Computed values

According to ensemble Monte Carlo (on r2SCAN's valleys corrected by HSE06), MgGeSe₃ [Pm] (bands: hse06, direction: fastest, kelvin: 300, field: 100, length: 50) (remark: with couplings borrowed from higher states) has a maximum drift velocity of electrons of 1.16 10⁷ cm/s, a field at which electrons reach 90% of their maximum velocity of 80 kV/cm, a fall of the electrons' velocity between the field of its maximum and twice that field of 14 %, a drift velocity of electrons at 100 kV/cm of 1.13 10⁷ cm/s, a mean energy of electrons at 100 kV/cm of 0.144 eV and a mean velocity of electrons over their first 50 nm at 100 kV/cm of 1.18 10⁷ cm/s.
According to G0W0 with spin-orbit coupling, B₂AsP [Pna2₁] has a calculated band gap of 1.98 eV.